Simulation summary

crystal  space group  method  remark  atomic volume [Å3/atom]
BiCdCu  F4̄3m  MACE-MPA-0 (machine-learned potential)  -  23.4
ordered Hf₀.₅Zr₀.₂₅Ti₀.₂₅Se₂  C2/m  HSE06+D3  -  24.8
IrRh3Cu3  P63/m  r²SCAN  -  13.0
KNa2Ga3Te6  C2/m  GGA-PBEsol  -  28.1
Hf₃Sc₂N₄  P3̄m1  GGA-PBEsol  -  12.5
ordered In₀.₇₅Ga₀.₂₅As₀.₅Sb₀.₅  Amm2  WC  -  29.8
FeScO₃  Pnma  GGA-PBEsol  doubtful  9.1
IrNdP  I4₁md  TM  -  19.3
Ga₄In₃P₂As₅  Cm  HSE06  -  24.4
InAg₆Ni₃Sb  Cm  PET-OMat-S (machine-learned potential)  -  16.6
AlCo₃Rh₃Ta  Amm2  HSE06  doubtful: the cell may not be fully relaxed  12.7
Hf₂AgCuK₂S₆  Amm2  HSE06  -  22.2